First-principles data

With PBEsol on HSE06 geometries, we obtain for the complex formed by a carbon-on-oxygen substitution and a silicon-on-hafnium substitution in ordered Hf0.5Zr0.5O2 [Pc] (polar orthorhombic phase, Hf and Zr in alternate (001) planes, charge -1, spin 1/2, on the O site with 2 Hf and 2 Zr at a mean 2.19 Å, about C1 symmetry, nucleus: Zr with 6 O at 2.04 to 2.28 Å and 1 C at 2.33 Å, 2.33 Å from the atom with the most spin) (remark: this charge is never the stable one; the isotropic part is numerically unsure by about 3 MHz; the isotropic part lacks core polarization) an isotropic component of the ⁹¹Zr hyperfine tensor of -25.4 MHz. Calculations on La on Zr's site next to Ta on Zr's site in monoclinic ZrO2 [P21/c] (charge -1, spin 1/2, about C1 symmetry, nucleus: Zr with 7 O at 2.02 to 2.29 Å, 3.96 Å from the atom with the most spin) with DD-PBE0 on HSE06 geometries (remark: hardly checked against measurements for such a metal; the isotropic part is numerically unsure by about 3 MHz; the isotropic part lacks core polarization) yield an isotropic component of the ⁹¹Zr hyperfine tensor of 5.21 MHz. With HSE06, we obtain for the complex formed by a niobium-on-hafnium substitution and a zirconium-on-hafnium substitution in baddeleyite-type hafnium(IV) oxide (charge -1, spin 1, about C1 symmetry, nucleus: Zr with 7 O at 1.99 to 2.28 Å, part of the defect, 3.92 Å from the atom with the most spin) (remark: hardly checked against measurements for such a metal; the isotropic part is numerically unsure by about 3 MHz; the isotropic part lacks core polarization) an isotropic component of the ⁹¹Zr hyperfine tensor of 1.46 MHz. With HSE06, we obtain for the complex formed by a zirconium-on-yttrium substitution and the oxygen self-interstitial in bixbyite yttrium sesquioxide (charge 0, spin 1/2, on the Y site with 6 O at a mean 2.28 Å, about C1 symmetry, nucleus: Zr with 7 O at 2.12 to 2.25 Å, part of the defect, 2.12 Å from the atom with the most spin) (remark: this charge is never the stable one; the isotropic part is numerically unsure by about 3 MHz; the isotropic part lacks core polarization) an isotropic component of the ⁹¹Zr hyperfine tensor of 15.0 MHz. Calculations on the complex formed by an yttrium-on-aluminum substitution and a zirconium-on-aluminum substitution in w-aluminium nitride (charge -1, spin 1, about Cs symmetry, nucleus: Zr with 5 N at 2.10 to 2.79 Å, part of the defect and with the most spin) with HSE06 (remark: hardly checked against measurements for such a metal; sensitive to the k-mesh; much of the isotropic part may be the PAW potential's error; the isotropic part is numerically unsure by about 3 MHz; the orbital term is left out, and may be large; the isotropic part lacks core polarization) yield an isotropic component of the ⁹¹Zr hyperfine tensor of 6.60 MHz. With PBEsol on HSE06 geometries, we obtain for Al on Si's site next to interstitial H in ZrSiO4 [I41/amd] (charge +1, spin 1/2, about C1 symmetry, nucleus: Zr with 8 O at 2.06 to 2.32 Å, 2.23 Å from the atom with the most spin) (remark: the isotropic part is numerically unsure by about 3 MHz; the isotropic part lacks core polarization) an isotropic component of the ⁹¹Zr hyperfine tensor of 5.26 MHz.